First-principles data

[r2SCAN+U] BiCoRhO6 [P312]: volume per atom = 11.3 Å³/atom